First-principles data

At the r²SCAN+rVV10 level, monoclinic P21/c Hf₀.₅Zr₀.₅O₂ doped with 9.38% Ce on the cation sites (zero external stress, random alloy modelled by one Zr₁₅Hf₁₄Ce₃O₆₄ SQS) shows an average Born effective charge of Ce of 5.50 e, an average Born effective charge of Hf of 5.24 e, an average Born effective charge of Zr of 5.30 e and an average Born effective charge of O of -2.65 e. According to r²SCAN+rVV10, polar orthorhombic (Pca21) ZrO2 with Ce on 6.25% of the cation sites ((111) film at +3% biaxial strain, one quasi-random Zr30Ce2O64 cell) has an average Born effective charge of Ce of 5.48 e, an average Born effective charge of Zr of 5.40 e and an average Born effective charge of O of -2.70 e. At the r²SCAN+rVV10 level, tetragonal (P42/nmc) Hf0.5Zr0.5O2 with Ce on 12.5% of the cation sites (stress-free, one quasi-random Hf14Zr14Ce4O64 cell) shows an average Born effective charge of Ce of 5.40 e, an average Born effective charge of Hf of 5.38 e, an average Born effective charge of Zr of 5.48 e and an average Born effective charge of O of -2.71 e. According to r²SCAN+rVV10, monoclinic P21/c Hf₀.₅Zr₀.₅O₂ doped with 3.12% Ce on the cation sites (zero external stress, random alloy modelled by one Zr₁₆Hf₁₅CeO₆₄ SQS) has an average Born effective charge of Ce of 5.47 e, an average Born effective charge of Hf of 5.20 e, an average Born effective charge of Zr of 5.27 e and an average Born effective charge of O of -2.62 e. According to r²SCAN+rVV10, monoclinic P21/c Hf₀.₅Zr₀.₅O₂ doped with 6.25% Ce on the cation sites (epitaxial constraint: polar phase (111), biaxial strain 0%, orientation of lowest energy for this phase, 1 SQS, Hf₁₅Zr₁₅Ce₂O₆₄) (remark: the monoclinic phase is strongly distorted) has an average Born effective charge of Ce of 5.42 e, an average Born effective charge of Hf of 5.29 e, an average Born effective charge of Zr of 5.34 e and an average Born effective charge of O of -2.66 e. At the r²SCAN+rVV10 level, Ce-alloyed polar Pca2₁ HfO₂ with Ce on 3.12% of cation sites (zero external stress, random alloy modelled by one Hf₃₁CeO₆₄ SQS) shows an average Born effective charge of Ce of 5.46 e, an average Born effective charge of Hf of 5.22 e and an average Born effective charge of O of -2.61 e. At the r²SCAN+rVV10 level, tetragonal (P42/nmc) HfO2 with Ce on 6.25% of the cation sites (clamped to the polar phase's (111) plane at -2% biaxial strain, in its own lowest orientation, one quasi-random Hf30Ce2O64 cell) (remark: the tetragonal cell is distorted, and is tetragonal only on average) shows an average Born effective charge of Ce of 5.39 e, an average Born effective charge of Hf of 5.11 e and an average Born effective charge of O of -2.56 e. According to r²SCAN+rVV10, Ce-alloyed polar Pca2₁ HfO₂ with Ce on 25% of cation sites (zero external stress, random alloy modelled by one Hf₂₄Ce₈O₆₄ SQS) has an average Born effective charge of Ce of 5.52 e, an average Born effective charge of Hf of 5.33 e and an average Born effective charge of O of -2.69 e. According to r²SCAN+rVV10, Ce-alloyed polar Pca2₁ HfO₂ with Ce on 12.5% of cation sites ((111) film, 0% epitaxial strain, one Hf₂₈Ce₄O₆₄ SQS supercell) has an average Born effective charge of Ce of 5.49 e, an average Born effective charge of Hf of 5.27 e and an average Born effective charge of O of -2.65 e. According to r²SCAN+rVV10, monoclinic P21/c HfO₂ doped with 9.38% Ce on the cation sites (zero external stress, random alloy modelled by one Hf₂₉Ce₃O₆₄ SQS) has an average Born effective charge of Ce of 5.46 e, an average Born effective charge of Hf of 5.19 e and an average Born effective charge of O of -2.61 e. At the r²SCAN+rVV10 level, tetragonal ZrO₂:Ce (P42/nmc, Ce at 37.5% of cations) (zero external stress, random alloy modelled by one Zr₂₀Ce₁₂O₆₄ SQS) shows an average Born effective charge of Ce of 5.52 e, an average Born effective charge of Zr of 5.64 e and an average Born effective charge of O of -2.80 e.